Calculations on an O atom (bonded to 2 Ga and 1 Zn; 2.73 Å from the defect) at an O vacancy holding two H (charge 0; as two H on metals; the missing O was bonded to 2 Ga and 1 Zn; nearest metals Zn at 1.9 Å, Ga at 1.9 Å, Ga at 2.1 Å, Ga at 3.0 Å and Ga at 3.1 Å) in amorphous oxide with a metal composition of In:Ga:Zn = 1:1:4 with r2SCAN (remark: such values missed their lab check; a learned potential made the glass; includes a lasting rearrangement of the glass) yield a ¹⁷O QCC (C_Q) of 5.49 MHz and a quadrupole asymmetry parameter η of 0.45.

With r2SCAN, we obtain for vanadium at the Mo position in MoSi₂ (space group I4/mmm) a relaxation volume V_rel calculated with a supercell of 225 lattice sites of -2.5 Å³, a distance from the point-defect atom to the closest silicon atom of 2.56 Å and a Bader charge on the V point-defect atom of 0.84 e.